Calculated properties

Formula  Case  Method  Remark  Result
glassy InGaZnO4  O atom (bonded to 1 In, 1 Ga and 1 Zn; 2.73 Å from the defect) at interstitial H (charge -1; as H on metal; nearest metals Zn at 1.6 Å, In at 2.0 Å, Zn at 2.5 Å, Zn at 2.5 Å and Ga at 3.0 Å)  r²SCAN  not checked against measurements; a learned potential made the glass; usually not the lowest form at this charge; without the cell's charged background, about 0.2 eV higher per unit of positive charge; with the core hole its sign may differ  initial-state O 1s binding energy relative to the average for oxygen in the defect-free film -0.56 eV; ΔEB(O 1s, initial state) with respect to the same site in the defect-free cell -0.40 eV
amorphous In-Ga-Zn-O (In:Ga:Zn = 2:1:1)  O atom (neighbours Ga at 1.83 Å (which has 4 O), In at 2.13 Å (5 O), In at 2.16 Å (5 O)), defect-free, quenched sample 7  r²SCAN  not checked against measurements; a learned potential made the glass  initial-state O 1s binding energy relative to the average for oxygen in the defect-free film -0.20 eV
amorphous In-Ga-Zn-O (In:Ga:Zn = 5:1:6)  O atom (bonded to 2 In and 2 Zn; 2.90 Å from the defect) at interstitial H (charge +1; as a hydroxyl; nearest metals Zn at 2.3 Å, Zn at 2.5 Å, In at 2.5 Å, In at 2.7 Å and In at 2.9 Å)  r²SCAN  not checked against measurements; a learned potential made the glass; without the cell's charged background, about 0.2 eV higher per unit of positive charge; with the core hole its sign may differ  initial-state O 1s binding energy relative to the average for oxygen in the defect-free film 0.23 eV; ΔEB(O 1s, initial state) with respect to the same site in the defect-free cell 0.17 eV
glassy Ga2O3  O atom (bonded to 3 Ga; 2.46 Å from the defect) at an O vacancy holding one H (charge -1; as H on metal; the missing O was bonded to 4 Ga; nearest metals Ga at 1.9 Å, Ga at 2.1 Å, Ga at 2.2 Å, Ga at 2.3 Å and Ga at 3.2 Å)  r²SCAN  not checked against measurements; a learned potential made the glass; metals trap two of the electrons, and in HSE06 such forms are almost never as stable as charge +1; without the cell's charged background, about 0.2 eV higher per unit of positive charge; with the core hole its sign may differ  initial-state O 1s binding energy relative to the average for oxygen in the defect-free film -0.31 eV; ΔEB(O 1s, initial state) with respect to the same site in the defect-free cell -0.63 eV
amorphous In-Ga-O with In:Ga = 2:1  O atom (bonded to 2 In and 2 Ga; 3.40 Å from the defect) at an O vacancy holding one H (charge +1; as H on metal; the missing O was bonded to 2 In and 1 Ga; nearest metals Ga at 1.9 Å, In at 2.0 Å, In at 2.1 Å, Ga at 3.4 Å and In at 3.6 Å)  r²SCAN  not checked against measurements; a learned potential made the glass; without the cell's charged background, about 0.2 eV higher per unit of positive charge; with the core hole its sign may differ  initial-state O 1s binding energy relative to the average for oxygen in the defect-free film 0.11 eV; ΔEB(O 1s, initial state) with respect to the same site in the defect-free cell -0.23 eV
amorphous In-Ga-Zn-O (In:Ga:Zn = 1:2:1)  O atom (bonded to 1 In, 1 Ga and 1 Zn; 3.36 Å from the defect) at interstitial H (charge +1; as a hydroxyl; nearest metals In at 2.5 Å, Ga at 2.5 Å, In at 2.6 Å, Ga at 3.0 Å and Ga at 3.0 Å)  r²SCAN  not checked against measurements; a learned potential made the glass; includes a lasting rearrangement of the glass; without the cell's charged background, about 0.2 eV higher per unit of positive charge; with the core hole its sign may differ  initial-state O 1s binding energy relative to the average for oxygen in the defect-free film -0.10 eV; ΔEB(O 1s, initial state) with respect to the same site in the defect-free cell 0.02 eV
amorphous In-Ga-Zn-O (In:Ga:Zn = 4:2:3)  O atom (bonded to 1 In and 2 Ga; 3.56 Å from the defect) at an O vacancy holding one H (charge -1; as H on metal; the missing O was bonded to 3 In; nearest metals In at 1.7 Å, In at 2.1 Å, In at 2.3 Å, Ga at 3.0 Å and Zn at 3.1 Å)  r²SCAN  not checked against measurements; a learned potential made the glass; it may ionize in a larger cell; metals trap two of the electrons, and in HSE06 such forms are almost never as stable as charge +1; without the cell's charged background, about 0.2 eV higher per unit of positive charge; with the core hole its sign may differ  initial-state O 1s binding energy relative to the average for oxygen in the defect-free film 0.17 eV; ΔEB(O 1s, initial state) with respect to the same site in the defect-free cell -0.05 eV